First-principles data

| Crystal | Theory | Remark | Result |
|---|---|---|---|
| BeTe(110)/LaInO₃(110) stack, lattice match 2 | r2SCAN+rVV10 | - | work of separation per unit area 1.15 J m-2; shortest interatomic distance across the interface 1.48 Å; interfacial dipole energy 0.964 eV |
| MgAl₂O₄(111)/Nb₂O₅(100) stack | r2SCAN+rVV10 | - | work of separation per unit area 2.70 J m-2; shortest interatomic distance across the interface 1.89 Å; interfacial dipole energy -3.79 eV |
| P-6m2 MoP(10-10) on Im-3m Ta(110) | r2SCAN+rVV10 | - | work of separation per unit area 4.84 J m-2; shortest interatomic distance across the interface 2.38 Å; work function difference (film minus the substrate) 0.451 eV |
| MgB₂(10-11)/Ta₂Se(001) stack | r2SCAN+rVV10 | - | work of separation per unit area 0.687 J m-2; shortest interatomic distance across the interface 2.35 Å; work function difference (film minus the substrate) -0.185 eV |
| Cu₃Sn(100)/TeO₃(0001) stack, lattice match 2 | r2SCAN+rVV10 | this method failed a lab check: work of separation | work of separation per unit area 2.80 J m-2 |
| Ni(100)/InNbO₄(11-1) stack | r2SCAN+rVV10 | this method failed a lab check: work of separation | work of separation per unit area 1.90 J m-2 |
| AlGaN₂(010) [wurtzite (10-10)]/Sc₂O₃(100) stack | r2SCAN+rVV10 | - | work of separation per unit area 1.40 J m-2; shortest interatomic distance across the interface 1.90 Å; interfacial dipole energy 1.56 eV |
| rhombohedral InSe(0001)/CaF₂(111) stack | r2SCAN+rVV10 | - | work of separation per unit area 0.294 J m-2; shortest interatomic distance across the interface 3.38 Å; interfacial dipole energy -0.0447 eV |